Simulation summary

r2SCAN run on amorphous form of In2O3, O atom (bonded to 3 In; 3.21 Å from the defect) at interstitial H (charge -1; as a hydroxyl; nearest metals In at 2.6 Å, In at 2.7 Å, In at 3.0 Å, In at 3.2 Å and In at 3.2 Å) (remark: such values missed their lab check; a learned potential made the glass; it may ionize in a larger cell; metals trap two of the electrons, and in HSE06 such forms are almost never as stable as charge +1; includes a lasting rearrangement of the glass) finished: quadrupole coupling C_Q of ¹⁷O = -2.50 MHz, field-gradient asymmetry η = 0.62
RPA+rSE@PBEsol//r2SCAN+rVV10 run on HBr adsorbed on hydroxylated anatase TiO2(001), with 4.7 terminal OH per nm², coverage 0.78 per nm², intact (remark: not checked against measurements; the real surface's reconstruction is left out; at best metastable, as a reacted form is lower in r2SCAN+rVV10) finished: adsorption energy (negative if bound) = -0.38 eV
HSE06 run on wurtzite aluminium nitride (space group P63mc, #186), N-site C paired with a missing N atom, most stable configuration of each charge state (remark: not checked against measurements) finished: change in formation energy at a hydrostatic volume change of -1.5% (charge +2, Fermi level at the valence band top) = 230 meV, change in formation energy at a hydrostatic volume change of +1.5% (charge +2, Fermi level at the valence band top) = -233 meV, change in formation energy at -2% biaxial strain in the (001) plane (charge +2, Fermi level at the valence band top) = 211 meV, change in formation energy at +2% biaxial strain in the (001) plane (charge +2, Fermi level at the valence band top) = -279 meV, change in formation energy at -1% strain under uniaxial stress along [100] in the most favourable orientation (charge +2, Fermi level at the valence band top) = 21 meV, change in formation energy at +1% strain under uniaxial stress along [100] in the most favourable orientation (charge +2, Fermi level at the valence band top) = -49 meV
RPBE-D3//r2SCAN+rVV10 run on O3 on hydroxylated α-Al2O3(0001) with 15.3 bridging OH per nm², adsorbed as the whole molecule, 0.73 per square nanometre (remark: not checked against measurements; the gap nearly closes, so it's sensitive to the cell and method) finished: adsorption energy (negative if bound) = -0.38 eV
LC-ωPBE run on Si dangling bond with two Si and one O back bonds near the Si(001)/HfO2 interface, 0.6 Å into the Si from interface 2, the lower (001) face of Si against HfO2, total charge 0, reaction: Si• + H2 → Si-H + H (remark: one path at one site in one model; the released atom ends up bonded, not free; the same calculation in HSE06 missed its lab check) finished: forward barrier = 0.72 eV, reverse barrier = 0.63 eV, reaction energy (final less initial state) = 0.09 eV
r2SCAN-D4/SMD//B3LYP-D4 run on aqueous cleavage of the Si-O bond of Si(OPO(OH)2)(OSiH3)2-OSiH3 (a cluster model of SiO2) by H3PO4, 3 extra explicit H2O, [etchant] = 1 M, associative pathway (remark: this method missed its lab check; the change with temperature is unreliable) finished: log10 of the Eyring rate per bond in s⁻¹ (80 °C, 1 mol/L of etchant) = 5.4, log10 of the Eyring rate per bond in s⁻¹ (160 °C, 1 mol/L of etchant) = 5.4
r2SCAN+rVV10 run on O-deficient Al-doped monoclinic ZrO2 (P21/c), 6.25% of cations replaced by Al, 1.56% of O sites vacant to balance the dopant and 3.12% more vacant and uncompensated, zero stress, one Zr30Al2O61 special quasirandom structure (SQS) (remark: not checked against measurements) finished: mean static permittivity (at fixed strain) = 19.2, mean optical permittivity = 5.30, lowest principal static permittivity (at fixed strain) = 15.7, middle principal static permittivity (at fixed strain) = 20.0, highest principal static permittivity (at fixed strain) = 22.0
LAK ΔSCF on r2SCAN geometries run on a-InGaZnO4 cooled at a rate of 3 × 10¹² K/s, O atom (neighbours Zn at 1.99 Å (which has 4 O), Zn at 2.00 Å (4 O), Ga at 2.06 Å (5 O), In at 2.25 Å (5 O); 2.3 Å from the defect) at an O vacancy (charge +2; the missing O was bonded to 1 In, 1 Ga and 2 Zn; nearest metals Zn at 1.8 Å, Zn at 1.8 Å, Ga at 2.7 Å, In at 3.0 Å and Zn at 3.0 Å) (remark: not checked against measurements; a learned potential made the glass; includes a lasting rearrangement of the glass; without the cell's charged background, about 0.2 eV higher per unit of positive charge) finished: core-level O 1s binding-energy shift (relative to its element's mean in the defect-free film) = 0.46 eV